Computed values

## CuFeS4 [P2/m]
r2SCAN results
DOS at the Fermi level: 0.38 per eV per atom

## K3Mn2Br3Cl4 [Immm]
r2SCAN+U+rVV10 results
electron effective mass m_n* (density of states): 1.0 m0
CB effective density of states at 300 K: 2.5e+19 cm⁻³
E(next same-spin CB) − E(lowest CB): 0.02 eV
valence-band hole effective mass: 5.3 m0
hole density-of-states effective mass: 7.3 m0
effective density of states in the valence band at 300 K: 5e+20 cm⁻³

## Ca2Pt2Sn [Immm]
r2SCAN results
second-order elastic constant C11: 172 GPa
second-order elastic constant C12: 89.4 GPa
second-order elastic constant C13: 54.1 GPa
second-order elastic constant C22: 185 GPa
second-order elastic constant C23: 35.5 GPa
second-order elastic constant C33: 111 GPa

## PuIr6Si4 [P-6m2]
r2SCAN results
size of the spin moment per plutonium atom with spin-orbit interaction included: 4.42 μ_B

## C10H4Fe2O7S [P-1]
r2SCAN+rVV10 results
hole eff. mass (c direction): 22 m0

## La2Pd3Ga9 [C2/c]
r2SCAN results
plasma frequency: 2.84 eV
Fermi-surface rms average of v_F: 3.88 ×10⁵ m/s
bulk resistivity × electron mean free path: 25.5 ×10⁻¹⁶ Ω m²
lowest plasma frequency ω_p: 2.68 eV
maximum plasma frequency: 3.03 eV
ρ_0λ along the best axis: 23.2 ×10⁻¹⁶ Ω m²

## SrLaAgTe2Se [Cmcm]
r2SCAN+rVV10 results
hole eff. mass (c direction): 0.64 m0
hole effective mass along [100]: 0.71 m0
hole effective mass along b: 0.94 m0

## AgGaO2 [Pna21]
r2SCAN results
r2SCAN band gap without spin-orbit coupling: 0.72 eV
measured: band gap = 2.1 eV (β)